Computed values

Ir(111)-(2×2)-O (θ = 1/4, fcc sites), surface Ir atom (bonded to 9 Ir, and to C of the adsorbate; 1.2 Å below the adsorbate-free surface's top heavy atom; one of 2 alike) beside reacted dicobalt hexacarbonyl tert-butylacetylene (split into C10H10Co2O4 (on Ir), CO (on Ir and O) and CO2 (with O from the slab, with no bond to the surface)), at a coverage of 0.98/nm² by r2SCAN+rVV10 (remark: other products may be lower) => shortest Ir–Ir bond length 2.66 Å, longest Ir–Ir bond length 2.77 Å, Ir–C bond length to the adsorbate 2.09 Å
reaction SiHOCH(CH2N(CH3)2)(CH3)* → SiOCH(CH2N(CH3)2)(CH3)* + H* on Ni/Si-terminated NiSi(010) (axes b < a < c) by rev-vdW-DF2 (remark: the surface itself rearranges; the barrier may be too low, as DFT didn't follow the whole path) => Si-H separation at the saddle point for the dissociating bond 2.69 Å, ν_imag of the transition state (magnitude, slab frozen) 436 1/cm, Bader charge on the adsorbate in the transition state (net) 0.14 e, ZPE difference between transition state and initial state -0.06 eV
AlCp(CH3CH(CH2)CH3)2(ad) → Al(CH3CH(CH2)CH3)2(ad) + Cp(ad) on CoAl(110) (Al/Co-terminated) by RPBE//rev-vdW-DF2 (remark: this method puts whole depositions too far uphill) => reaction energy with each species adsorbed separately -0.13 eV
H2 on the dehydroxylated, siloxane-bridged α-quartz SiO2(0001) surface, molecular adsorption, coverage 0.70 nm⁻² by r2SCAN+rVV10 (remark: not checked against measurements) => adsorption energy, negative when adsorption is favourable -0.04 eV
wurtzite GaN, substitutional ruthenium impurity at the gallium site (Ru_{Ga}), total spin moment of 1 μB in the 0 charge state and 2 μB in the -1 charge state, with a metastable structure in the -1 charge state by HSE06 hybrid DFT (remark: the carrier changes its orbital on the way; such barriers missed their lab check, and real ones can be far lower) => classical thermal barrier for electron capture from the 1D configuration-coordinate model, starting charge state 0 0.08 eV, ΔE_b for e⁻ capture (Marcus), initial charge state 0 0.08 eV, E_b (Marcus), hole capture, q = -1 2.30 eV
SiHCl2(ads) on the mixed Si–Ti termination of C54-TiSi2(131) (unit cell edges a < b < c) by optB88-vdW//rev-vdW-DF2 (remark: the same calculation in rev-vdW-DF2 missed its lab check; some starts fell apart, so it may be short-lived) => formation energy E_f with respect to gaseous HCl, SiH4 and H2 -3.56 eV
InGaZnO4 in a low-density amorphous state at 5.24 g/cm³, O atom (bonded to 2 Ga; 2.94 Å from the defect) at interstitial H (charge -1; as H on metal; nearest metals In at 1.7 Å, Ga at 3.1 Å, Ga at 3.5 Å, Zn at 3.7 Å and Ga at 3.7 Å) by r2SCAN meta-GGA (remark: such values missed their lab check; a learned potential made the glass; usually not the lowest form at this charge) => ¹⁷O NMR quadrupolar coupling parameter C_Q -6.19 MHz, EFG asymmetry parameter η 0.34
amorphous In-Ga-Zn oxide (In:Ga:Zn = 1:3:6), O atom (bonded to 1 In, 1 Ga and 2 Zn at 1.85 to 2.20 Å), defect-free, quenched sample 2 by HSE06 on r2SCAN geometries (remark: such values missed their lab check; a learned potential made the glass) => ¹⁷O NMR quadrupolar coupling parameter C_Q -3.32 MHz
gaseous RuF, name: ruthenium monofluoride by ωB97M-V//ωB97X-D3(BJ) (remark: not checked against measurements; includes a large, rough spin-orbit shift) => vertical ionization energy 8.41 eV, adiabatic ionization energy 8.32 eV
rutile TiO2 supercell (8 formula units) with 1 Sb substituting for Ti and 1 N for O, lowest-energy configuration found, relaxed at zero stress, space group Imm2, ideal rutile axes a ≤ b, single domain, clamped, 0 K by r2SCAN+rVV10 with PBEsol's Born charges and ε∞ (remark: this method missed its lab check; functionals disagree on how polar it is; undoped rutile TiO2 comes out much too soft) => differential permittivity along c averaged over fields from −1 to +1 MV/cm 149, P_c(E_c = 1 MV/cm) − P_c(0) for a field along c 13.15 μC/cm2, ESD at 1 MV/cm along c 6.28 J/cm³
gaseous In(AsH3)⁻, triplet, anion of: (arsine)indium by ωB97X-D3(BJ) => Hirshfeld partial charge on indium -0.82 e, Hirshfeld charge on the arsine ligand -0.17 e, In Hirshfeld spin population 1.62, Hirshfeld spin population on the arsine ligand 0.38
Cl/Si(001)-(2×1), reaction P(SiH3)3(g) + Cl* → P(SiH3)2* + SiH3Cl(g) (exchange with a surface group; the two bonds swap partners) at a surface Ge atom next to Ge, surface cell area 2.36 nm² by rev-vdW-DF2//r2SCAN+rVV10 (remark: not checked against measurements) => activation energy from the adsorbed state 0.91 eV, apparent barrier referenced to separated reactants 0.59 eV, reverse reaction barrier relative to the adsorbed product state 0.54 eV
amorphous In-Zn-O with In:Zn = 1:2, O atom (bonded to 1 In and 3 Zn; 3.36 Å from the defect) at interstitial H (charge -1; as H on metal; nearest metals Zn at 1.6 Å, Zn at 1.8 Å, Zn at 2.3 Å, Zn at 3.1 Å and In at 3.3 Å) by LAK on r2SCAN geometries (remark: such values missed their lab check; a learned potential made the glass; usually not the lowest form at this charge; includes a lasting rearrangement of the glass) => ¹⁷O NMR quadrupolar coupling parameter C_Q -3.28 MHz
bare W(110), F atom (bonded to 3 W of the surface; one of 2 alike) of reacted SF6 (split into FS (on W) and 5 × F (on W)), coverage 0.88 per nm² by r2SCAN ΔSCF on r2SCAN+rVV10 geometries (remark: not checked against measurements; other products may be lower) => F 1s binding energy plus the adsorbate-free surface's work function minus the 1s binding energy of F bonded to S in gaseous SF6 -5.33 eV, initial-state term of ΔE_B(F 1s) relative to F attached to S in SF6 gas, after adding the work function Φ of the adsorbate-free surface -0.93 eV, F 1s final-state shift (screening part only) vs. S-bonded F in SF6(g), after adding the adsorbate-free surface work function -4.40 eV
α-AlF3(01-12) with one added AlF3 unit, reaction Al* + F* + SiCl4(g) → AlCl* + SiFCl3(g) at the added Al atom (originally bonded to 5 F), 1.92 nm² cell by ωB97M-V//r2SCAN+rVV10 (remark: not checked against measurements) => reaction energy of the ligand's uptake -0.24 eV
C–Si bond scission of adsorbed SiC to C* and Si* on Ru(0001) by rev-vdW-DF2 => C-Si separation at the saddle point for the dissociating bond 2.39 Å, ν_imag of the transition state (magnitude, slab frozen) 150 1/cm, Bader charge on the adsorbate in the transition state (net) -0.14 e, ZPE difference between transition state and initial state -0.01 eV